{"formula": "AgPO₃", "sg": "P2₁/c", "case": "Ag interstitial (Agᵢ)", "xc": "r2SCAN with HSE06 band edges", "remark": "further charges may be stable", "ε(1-/1+) − E_v [eV]": 3.11, "E_c − ε(1-/1+) [eV]": 0.71}
{"formula": "LaPd₂O₄ (211) surface", "sg": "I4₁/a", "case": "top layer Pd, then O and, on the other side, top layer O, then O and LaO", "xc": "r2SCAN", "mean E_surf [J/m2]": 1.27, "mean direction-averaged surface stress (tensile positive) [N/m]": 1.2}
{"formula": "TiSi₂O₆", "sg": "C2/c", "case": "Cl-on-O substitution (ClO), site 8f at 0.14 0.24 0.22", "xc": "r2SCAN with HSE06 band edges", "remark": "further charges may be stable", "spectral width of the emission at T = 300 K (h⁺ capture, initial q = 0) [eV]": 0.69}
{"formula": "Ba₂CoO₄ (001) surface", "sg": "Pnma", "case": "top layer Ba, then 2 O", "xc": "r2SCAN+U", "magnetic moment within the atomic spheres of the uppermost O atoms [μB]": 0.41, "magnetic moment within the atomic spheres of the uppermost Co atoms [μB]": 2.92}
{"formula": "MgS", "sg": "F-43m", "case": "F on S's site", "xc": "DD-RSH-CAM", "ε(0/1+) − E_v [eV]": 4.36, "E_c − ε(0/1+) [eV]": 1.24, "ε(1-/0) − E_v [eV]": 4.44, "E_c − ε(1-/0) [eV]": 1.16}
{"formula": "Pt₃In₇", "sg": "Im3̄m", "case": "In/Pt site exchange, charge: 0", "xc": "r2SCAN", "formation energy of a pair of neighbouring anti-site defects [eV]": 2.43}
{"formula": "yavapaiite-type SrGe(PO₄)₂", "sg": "C2/m", "case": "neutral Ge vacancy (VGe), Ge-rich", "xc": "r2SCAN", "formation energy E_f [eV]": 11.96}
{"formula": "Ag₃SbF₁₂ (001) surface", "sg": "P1̄", "case": "top layer F, then 2 F and, on the other side, top layer F, then F and F", "xc": "r2SCAN", "mean E_surf [J/m2]": 0.29, "mean direction-averaged surface stress (tensile positive) [N/m]": 0.4}
{"formula": "Mg₃ZnO₄", "sg": "P4̄3m", "case": "H interstitial (Hᵢ), in the growth that favours it most", "xc": "r2SCAN with HSE06 band edges", "defect formation energy at mid-gap [eV]": 0.81}
{"formula": "Ga₃O₃(PO₄)", "sg": "R3m", "case": "Cl-on-O substitution (ClO), site 9b at 0.21 0.79 0.77, in the growth that favours it most", "xc": "r2SCAN with HSE06 band edges", "defect formation energy ΔH_D,q (q = +1, E_F = E_V) [eV]": -1.98, "defect formation energy ΔH_D,q (q = 0, E_F = E_V) [eV]": 3.39, "defect formation energy ΔH_D,q (q = -1, E_F = E_V) [eV]": 8.91}
{"formula": "α-Al₂O₃", "sg": "R3̄c", "case": "complex of a C-on-Al substitution and a Si-on-Al substitution (CAl–SiAl)", "xc": "HSE06", "remark": "C_Al–Si_Al(-3) has rearranged away from the named sites; the host may rearrange around C_Al–Si_Al(-3); the host may rearrange around C_Al(-3)", "association energy (positive means attraction) for (C_Al-Si_Al)³⁻ from C_Al³⁻ + Si_Al⁰ [eV]": 3.58}
{"formula": "RbZn₄(BO₃)₃", "sg": "P2/c", "case": "B vacancy (VB), site 2f at 0.5 0.65 0.25", "xc": "HSE06", "remark": "further charges may be stable", "ε(1+/2+) − E_v [eV]": 0.54, "E_c − ε(1+/2+) [eV]": 4.23, "ε(1-/1+) − E_v [eV]": 1.97, "E_c − ε(1-/1+) [eV]": 2.79, "ε(3-/1-) − E_v [eV]": 3.04, "E_c − ε(3-/1-) [eV]": 1.72}
{"formula": "SrTi(BO₃)₂ (0001) surface", "sg": "R3̄", "case": "top layer half a plane of Sr, then BO₃, from the bulk band edges", "xc": "HSE06", "ionization potential (IP) [eV]": 5.65}
{"formula": "Pt(Se₁₋ₓSₓ)₂ (x = 0.1145)", "sg": "P3̄m1", "case": "random mixed crystal", "xc": "HSE06", "computed min. direct E_g (sampled k-points) [eV]": 0.97}
{"formula": "tetragonal Cu₃AsS₄ (102) surface", "case": "top layer Cu₃AsS₄, then Cu₃AsS₄", "xc": "r2SCAN", "vacuum work function [eV]": 5.53}
{"formula": "BiSb₃Te₆", "sg": "R3̄m", "case": "H interstitial (Hᵢ)", "xc": "HSE06", "ε(1-/1+) − E_v [eV]": 0.41, "E_c − ε(1-/1+) [eV]": 0.11}
{"formula": "Ba4Hf3O10", "sg": "I4/mmm", "case": "Er on Ba's site, site 4e at 0 0 0.3, in the growth that favours it most", "xc": "r2SCAN with HSE06 band edges", "defect formation energy ΔH_D,q (q = +1, E_F = E_V) [eV]": -2.20}
{"formula": "Sc3PtSi3", "sg": "Pnma", "case": "dilute Ca solute", "xc": "r2SCAN", "remark": "it replaces Sc; with a chemical potential of -1.75 eV for the replaced atom", "E_sol relative to the pure solute element [eV]": -0.73}
{"formula": "CdIn₄P₄Se", "sg": "R3m", "case": "C-on-P substitution (CP), site 3a at 0 0 0.25", "xc": "DD-RSH-CAM", "ε(1-/0) − E_v [eV]": 0.06, "E_c − ε(1-/0) [eV]": 1.28}
{"formula": "Li₄Ca₂MgSi₂N₆", "sg": "C2/m", "case": "N vacancy (VN), site 8j at 0.18 0.14 0.25", "xc": "r2SCAN with HSE06 band edges", "remark": "further charges may be stable", "ε(1-/0) − E_v [eV]": 3.87, "E_c − ε(1-/0) [eV]": 0.72, "ε(3-/1-) − E_v [eV]": 4.08, "E_c − ε(3-/1-) [eV]": 0.51}
{"formula": "Cd₄TeSe₃", "sg": "R3m", "case": "Li-on-Cd substitution (LiCd), site 3a at 0 0 0.75", "xc": "DD-RSH-CAM", "ε(1-/0) − E_v [eV]": 0.09, "E_c − ε(1-/0) [eV]": 1.23}
{"formula": "Sr₂ScGaS₅", "sg": "Cmc2₁", "case": "Mg-on-Sc substitution (MgSc), in the growth that favours it most", "xc": "r2SCAN with HSE06 band edges", "defect formation energy ΔH_D,q (q = +1, E_F = E_V) [eV]": 0.56, "defect formation energy ΔH_D,q (q = 0, E_F = E_V) [eV]": 1.06, "defect formation energy ΔH_D,q (q = -1, E_F = E_V) [eV]": 1.71}
{"formula": "SrAgP (101̄2) surface", "sg": "P6₃/mmc", "case": "top layer AgP, then 2 Sr", "xc": "r2SCAN", "computed band gap energy at the crystal face [eV]": 0.25}
{"formula": "YVₓAl₁₋ₓO₃ (x = 0.25)", "sg": "Pnma", "case": "random mixed crystal", "xc": "r2SCAN+U", "V/N [A^3/atom]": 10.5}
{"formula": "CaLa2Se4", "sg": "I-42d", "case": "(001) surface, ending in half a plane of Ca over 2 Se, from the bulk band edges", "xc": "HSE06", "E_vac − E_CBM [eV]": 2.48}
{"formula": "cubic BaSnO3", "sg": "Pm-3m", "case": "(110) surface, ending in half a plane of O over BaSnO, from the bulk band edges", "xc": "HSE06", "ionization potential (IP) [eV]": 7.55, "expt.": "BaSnO3 (Pm-3m): ionisation energy 7.01 eV"}
{"formula": "Li₁₅Pd₄", "sg": "I4̄3d", "case": "dilute Zr dopant", "xc": "r2SCAN", "remark": "it replaces Li", "enthalpy of solution at saturation [eV]": 0.59, "volume change ΔV [Å³ per solute atom]": 9.9}
{"formula": "InGaZnO₄", "sg": "P2/m", "case": "complex of a Ga-on-Zn antisite and a Zn vacancy (GaZn–VZn), an ordered alloy", "xc": "HSE06", "remark": "the host may rearrange around Ga_Zn–v_Zn(+2); a lower state of Ga_Zn–v_Zn(+2) may be missing; the host may rearrange around v_Zn(+1); a lower state of v_Zn(+1) may be missing", "association energy (positive means attraction) for p-type limit, E_F = E_v [eV]": 0.12}
{"formula": "YOF", "sg": "P2₁/c", "case": "Y interstitial (Yᵢ)", "xc": "HSE06", "ε(2+/3+) − E_v [eV]": 4.04, "E_c − ε(2+/3+) [eV]": 2.62, "ε(1+/2+) − E_v [eV]": 4.60, "E_c − ε(1+/2+) [eV]": 2.06, "ε(0/1+) − E_v [eV]": 5.64, "E_c − ε(0/1+) [eV]": 1.02}
{"formula": "wolframite-type ScNbO₄", "case": "O vacancy (VO), site 4g at 0.28 0.39 0.06", "xc": "r2SCAN with HSE06 band edges", "remark": "further charges may be stable", "spectral width of the emission at T = 300 K (h⁺ capture, initial q = +1) [eV]": 0.66}
{"formula": "olivine-type MgAl₂S₄", "case": "Al-on-Mg antisite (AlMg)", "xc": "r2SCAN with HSE06 band edges", "remark": "further charges may be stable", "unpaired-electron count n_unp at a net charge of +1": 0.00, "unpaired-electron count n_unp at a net charge of 0": 1}
{"formula": "Mg₆HfS₈ (100) surface", "sg": "Fm3̄m", "case": "top layer Mg₄S₄, then Mg₂HfS₄, from the bulk band edges", "xc": "HSE06", "ionization potential (IP) [eV]": 6.09}